{"formula": "tetragonal Ta4N3", "sg": "#139", "case": "diffusion of interstitial zinc, ordered-vacancy NaCl-type structure", "xc": "PBEsol on r2SCAN geometries", "remark": "not checked against measurements; a lower path may be missing", "migration barrier within the (001) plane [eV]": 4.32, "upper bound on the migration barrier for three-dimensional diffusion [eV]": 4.88, "transition-state solution energy of Zn, highest saddle, vs. elemental bulk Zn [eV]": 8.46}
{"formula": "GaSb (gallium antimonide)", "case": "diffusion of interstitial sodium, path: the lowest for long-range travel, charge +1", "xc": "r2SCAN meta-GGA", "remark": "not checked against measurements", "E_mig [eV]": 0.93, "migration volume (positive if pressure raises the barrier) [Å^3]": 6.3, "slope of migration energy vs. tensile biaxial strain in the (001) plane [meV/%]": -24, "min. dE_m/dε over orientations (uniaxial stress ∥ [110], tensile ε > 0) [meV/%]": -33, "largest (most positive) strain coefficient of the migration energy among orientations, under uniaxial tension along [110] [meV/%]": 10}
{"formula": "hexagonal NbB2 (niobium diboride)", "sg": "#191", "case": "vacancy-mediated migration of aluminum, on the Nb sublattice, in a pair with one Nb vacancy", "xc": "r2SCAN meta-GGA", "remark": "not checked against measurements; the ideal crystal is unstable in this method; activation energies built on it missed their lab check", "migration barrier within the (001) plane [eV]": 5.13, "upper bound on the migration barrier for three-dimensional diffusion [eV]": 8.03, "highest transition-state energy among the impurity hops, referenced to the ground-state impurity–vacancy complex [eV]": 1.22}
{"formula": "cubic HfC (hafnium carbide)", "sg": "#225", "case": "diffusion of interstitial tin", "xc": "PBEsol on r2SCAN geometries", "remark": "not checked against measurements", "barrier to long-range 3D migration [eV]": 3.98, "transition-state solution energy of Sn, highest saddle, vs. elemental bulk Sn [eV]": 13.59, "energy cost of the true interstitial over the most stable form, where it replaces a host atom on its site [eV]": 2.45, "direct interstitial hopping barrier (no intermediate substitutional configuration) [eV]": 1.53}
{"formula": "diffusion of the pair of substitutional Zn and a vacancy on Al sites along the coincidence interface of Al3Sc(111) with O-terminated α-quartz SiO2(0001)", "case": "matched at 3:4 surface cells, rotated by 30°, SiO2 strained by 1.7% and 1.7%", "xc": "RPBE", "remark": "the same calculation in r2SCAN missed its lab check; an idealized interface; a lower structure may exist", "activation energy for migration along [10-1] [eV]": 2.49, "activation energy for migration along [-12-1] [eV]": 2.49, "minimum migration barrier over directions, relative to the bulk value [eV]": 1.56, "migration barrier in the easiest direction minus the bulk's, plus the segregation energy [eV]": -0.51}
{"formula": "NbAl3", "sg": "I4/mmm", "case": "Be migration by the vacancy mechanism, on Al's site, paired with a vacancy of Al", "xc": "PBEsol on r2SCAN geometries", "remark": "not checked against measurements; activation energies built on it missed their lab check", "migration barrier within the (001) plane [eV]": 1.19, "upper bound on the migration barrier for three-dimensional diffusion [eV]": 1.19, "highest transition-state energy among the impurity hops, referenced to the ground-state impurity–vacancy complex [eV]": 1.19}
{"formula": "RuSi", "sg": "Pm-3m", "case": "Sc migration by the vacancy mechanism, on Si's site, paired with a vacancy of Si", "xc": "PBEsol on r2SCAN geometries", "remark": "not checked against measurements; activation energies built on it missed their lab check", "barrier to long-range 3D migration [eV]": 3.31, "highest transition-state energy among the impurity hops, referenced to the ground-state impurity–vacancy complex [eV]": 3.31}
{"formula": "diffusion of the pair of substitutional P and a vacancy on Rh sites in bulk CsCl-type RhAl", "xc": "DFT (PBEsol)", "remark": "not checked against measurements", "E_mig [eV]": 3.49}
{"formula": "hexagonal TaB2 (tantalum diboride)", "sg": "#191", "case": "vacancy-mediated migration of gallium, on the Ta sublattice, in a pair with one Ta vacancy", "xc": "PBEsol on r2SCAN geometries", "remark": "not checked against measurements; activation energies built on it missed their lab check", "migration barrier within the (001) plane [eV]": 4.77, "upper bound on the migration barrier for three-dimensional diffusion [eV]": 7.49, "highest transition-state energy among the impurity hops, referenced to the ground-state impurity–vacancy complex [eV]": 4.77}
{"formula": "hexagonal TaN (tantalum nitride)", "sg": "#187", "case": "diffusion of interstitial osmium", "xc": "optB86b-vdW on r2SCAN geometries", "remark": "not checked against measurements", "migration barrier within the (001) plane [eV]": 1.66, "upper bound on the migration barrier for three-dimensional diffusion [eV]": 3.40, "transition-state solution energy of Os, highest saddle, vs. elemental bulk Os [eV]": 14.46}
{"formula": "orthorhombic ZrSi2 (zirconium disilicide)", "sg": "#63", "case": "vacancy-mediated migration of tin, replacing Si, paired with a vacancy on the Si sublattice, axis lengths c < a < b", "xc": "optB86b-vdW on r2SCAN geometries", "remark": "not checked against measurements; activation energies built on it missed their lab check", "migration barrier within the (010) plane [eV]": 0.88, "upper bound on the migration barrier for three-dimensional diffusion [eV]": 2.31, "highest transition-state energy among the impurity hops, referenced to the ground-state impurity–vacancy complex [eV]": 0.46}
{"formula": "diffusion of the interstitial N along the Σ3 (112)[1-10] symmetric tilt grain boundary in CsCl-type RuAl", "xc": "r2SCAN meta-GGA", "remark": "not checked against measurements", "activation energy for migration along [1-10] [eV]": 2.00, "activation energy for migration along [11-1] [eV]": 2.48, "minimum migration barrier over directions, relative to the bulk value [eV]": 0.02, "migration barrier in the easiest direction minus the bulk's, plus the segregation energy [eV]": -0.98}
{"formula": "orthorhombic Ni2Si (dinickel silicide)", "sg": "#62", "case": "vacancy-mediated migration of gallium, substitutional on the Ni site, paired with a Ni vacancy, b < a < c setting", "xc": "PBEsol on r2SCAN geometries", "remark": "not checked against measurements; activation energies built on it missed their lab check", "E_m along [010] [eV]": 1.33, "upper bound on the migration barrier for three-dimensional diffusion [eV]": 1.50, "highest transition-state energy among the impurity hops, referenced to the ground-state impurity–vacancy complex [eV]": 1.20}
{"formula": "cubic TiN (titanium nitride)", "sg": "#225", "case": "diffusion of interstitial gallium", "xc": "r2SCAN meta-GGA", "remark": "not checked against measurements", "barrier to long-range 3D migration [eV]": 1.40, "transition-state solution energy of Ga, highest saddle, vs. elemental bulk Ga [eV]": 11.95}
{"formula": "diffusion of the pair of substitutional Ru and a vacancy on Ni sites in bulk MnP-type NiSi", "xc": "RPBE", "remark": "not checked against measurements", "E_mig [eV]": 2.64}
{"formula": "substitutional S–V_Ir pair diffusion along the Σ3 (111)[1-10] symmetric tilt grain boundary in CsCl-type IrAl", "xc": "r2SCAN meta-GGA", "remark": "not checked against measurements; a path might leave an antisite behind; a lower path may exist", "activation energy for migration along [1-10] [eV]": 2.05, "activation energy for migration along [11-2] [eV]": 2.05, "minimum migration barrier over directions, relative to the bulk value [eV]": -2.60, "migration barrier in the easiest direction minus the bulk's, plus the segregation energy [eV]": -4.34}